Simulation summary

According to DFT-HSE06, trigonal V2Sn3S6Se4 [#156] (remark: doubtful: it includes the strain energy of another functional's geometry) has a heat of formation of -0.57 eV/atom.
According to DFT-HSE06, rhombohedral Sc4Ni3In [#166] has a bulk modulus B0 of 101 GPa.
At the MACE-MPA-0 (machine-learned potential) level, Cs2LaRuO6 [Fm-3m] shows a heat of formation of -1.82 eV/atom.
According to PBE0, orthorhombic carbon subsulfide (C3S2) [#64] (strained +1.5% in shear between [100] and [010]) has a calculated electronic band gap of 3.56 eV.
According to DFT-PBEsol, hexagonal Sr3Pd [#182] has a V/N of 41.0 A^3/atom.
According to DFT-PBEsol, VFe2Ni5 [I4/mmm] (remark: doubtful) has a V/N of 10.8 A^3/atom.
According to DFT-r2SCAN, tetragonal Hf2AuAl [#139] has a calculated electronic band gap of 0.00 eV.
At the DFT-PBEsol level, hexagonal Mg3RuPd2Sn3 [#189] (remark: without LO-TO splitting) shows a highest-frequency Γ mode without LO–TO splitting of 256 1/cm.
According to DFT-PBEsol, trigonal HfTi3Si2C6 [#156] (under uniaxial strain of +2.4% in the [11-20] direction, other dimensions fixed) has a strain energy per atom of 5.693 meV/atom and a uniaxial normal stress (compression negative) of 6.561 GPa.
According to PET-OMat-S (machine-learned potential), tetragonal VIr4Fe3 [#139] (remark: not the ground state; doubtful: it relaxed to a cell whose proportions differ from the given one's by over 8%) has a heat of formation of -0.22 eV/atom.
According to DFT-HSE06, ilmenite nickel titanate [#148] (uniaxial strain ε = +2% along [0001]) has a calculated electronic band gap of 4.07 eV.
At the DFT-r2SCAN level, tetragonal SrCrO2 [#123] (+1% (100) biaxial strain) shows a net spin moment of 0.00 μ_B/atom.